Calculated properties

## gaseous GeHBr3, name: tribromogermane
binary-encounter-Bethe (BEB) theory on G0W0 levels//ωB97X-D3(BJ) results
remark: not checked against measurements
kiz (Maxwellian, Te = 2 eV): 4.5e-16 m³/s
kiz (Maxwellian, Te = 3 eV): 4e-15 m³/s
kiz (Maxwellian, Te = 5 eV): 2.6e-14 m³/s
kiz (Maxwellian, Te = 10 eV): 1.3e-13 m³/s

## gaseous GaI, name: gallium monoiodide
binary-encounter-Bethe (BEB) theory on G0W0 levels//ωB97X-D3(BJ) results
remark: not checked against measurements
kiz (Maxwellian, Te = 2 eV): 7.3e-16 m³/s
kiz (Maxwellian, Te = 3 eV): 4.7e-15 m³/s
kiz (Maxwellian, Te = 5 eV): 2.3e-14 m³/s
kiz (Maxwellian, Te = 10 eV): 9.3e-14 m³/s

## gaseous Co(CO)2(NO)(py), name: dicarbonyl(nitrosyl)(pyridine)cobalt
binary-encounter-Bethe (BEB) theory on G0W0 levels//ωB97X-D3(BJ) results
remark: not checked against measurements; spin-contaminated
kiz (Maxwellian, Te = 2 eV): 1e-15 m³/s
kiz (Maxwellian, Te = 3 eV): 6.1e-15 m³/s
kiz (Maxwellian, Te = 5 eV): 3.4e-14 m³/s
kiz (Maxwellian, Te = 10 eV): 1.7e-13 m³/s

## gaseous CClBrI, name: bromochloroiodomethyl radical
binary-encounter-Bethe (BEB) theory on G0W0 levels//ωB97X-D3(BJ) results
remark: not checked against measurements
kiz (Maxwellian, Te = 2 eV): 6.1e-16 m³/s
kiz (Maxwellian, Te = 3 eV): 4.5e-15 m³/s
kiz (Maxwellian, Te = 5 eV): 2.6e-14 m³/s
kiz (Maxwellian, Te = 10 eV): 1.2e-13 m³/s

## gaseous Ru(NH2)(hfac)(CO)2, name: amidodicarbonyl(hexafluoroacetylacetonato)ruthenium
binary-encounter-Bethe (BEB) theory on G0W0 levels//ωB97X-D3(BJ) results
remark: not checked against measurements
kiz (Maxwellian, Te = 2 eV): 5.6e-16 m³/s
kiz (Maxwellian, Te = 3 eV): 4.4e-15 m³/s
kiz (Maxwellian, Te = 5 eV): 3e-14 m³/s
kiz (Maxwellian, Te = 10 eV): 1.7e-13 m³/s

## gaseous MoCl5(OSiMe3), name: pentachloro(trimethylsiloxo)molybdenum
binary-encounter-Bethe (BEB) theory on Hartree-Fock orbitals with an ωB97M-V threshold results
remark: not checked against measurements
kiz (Maxwellian, Te = 2 eV): 5.4e-16 m³/s
kiz (Maxwellian, Te = 3 eV): 5.1e-15 m³/s
kiz (Maxwellian, Te = 5 eV): 3.7e-14 m³/s
kiz (Maxwellian, Te = 10 eV): 2.1e-13 m³/s

## gaseous Cu(acac)(OH2), name: (acetylacetonato)(aqua)copper
binary-encounter-Bethe (BEB) theory on G0W0 levels//ωB97X-D3(BJ) results
remark: not checked against measurements
kiz (Maxwellian, Te = 2 eV): 8.2e-16 m³/s
kiz (Maxwellian, Te = 3 eV): 5.3e-15 m³/s
kiz (Maxwellian, Te = 5 eV): 3e-14 m³/s
kiz (Maxwellian, Te = 10 eV): 1.5e-13 m³/s

## gaseous SnCl2(NEt2), name: dichloro(diethylamido)tin
binary-encounter-Bethe (BEB) theory on G0W0 levels//ωB97X-D3(BJ) results
remark: not checked against measurements
kiz (Maxwellian, Te = 2 eV): 8.2e-16 m³/s
kiz (Maxwellian, Te = 3 eV): 6.3e-15 m³/s
kiz (Maxwellian, Te = 5 eV): 3.9e-14 m³/s
kiz (Maxwellian, Te = 10 eV): 1.9e-13 m³/s